Calculated properties

Q: What does GGA-PBEsol give for trigonal ordered Hf0.5Ti0.5SnC2 (P3m1) (remark: doubtful)?
A: The mean clamped-ion dielectric constant is 12.24 and the n_∞ (orientational average) is 3.499.

Q: What does r²SCAN give for rhombohedral HAlO2 (R3m)?
A: The theoretical smallest direct gap is 6.939 eV.

Q: What does SCAN+rVV10 give for PbGeS2 (Amm2)?
A: The cell volume per atom is 22.6 Å³/atom.

Task: estimate the HSE result for trigonal ScGe2BiSe5 (P3m1).
Answer: theoretical bandgap energy 0.00 eV

Task: estimate the DFT-LDA result for orthorhombic AlB3P2Sb2 (Cmm2) (P = 6 GPa).
Answer: lowest q = 0 optical phonon frequency ν_opt (minus sign if imaginary) 100.7 cm⁻¹

Q: What does PET-MAD-S 1.6 (machine-learned potential) give for Cs2Cd2SnTe4 (C2/m)?
A: The E_form is -0.81 eV/atom.

Q: What does GGA-PBEsol give for thortveitite-type zinc pyrophosphate (remark: doubtful: two programs disagree under PBEsol; without LO-TO splitting)?
A: The highest phonon wavenumber at q = 0 (without LO–TO splitting) is 1091 cm⁻¹.

Q: What does r²SCAN give for monoclinic BeNa2I3Br (Cm) (remark: doubtful)?
A: The hole eff. mass (directional harmonic avg.) is 1.866 m_0.

Task: estimate the AM05 result for monoclinic Au2MgSiSe2Te2 (C2).
Answer: theoretical smallest direct gap 1.771 eV

Q: What does r²SCAN give for Co3N (P6322) (+1.5% uniaxial strain along [0001], other dimensions held)?
A: The mean NN distance is 1.875 angstrom, the shortest Co nearest-neighbour distance is 1.875 angstrom and the longest center-to-vertex distance in the Co coordination polyhedron is 1.875 angstrom.

Q: What does r2SCAN+D3(BJ)-ATM give for rhombohedral SrIr2Zn (R-3m)?
A: The cell volume per atom is 22.5 Å³/atom.

Q: What does r²SCAN give for rhombohedral NbMoCN (R3m)?
A: The electronic density of states near the Fermi level (within about 0.2 eV) is 0.373 states/eV per atom and the Fermi-surface average of v_F is 5.372 10⁵ m/s.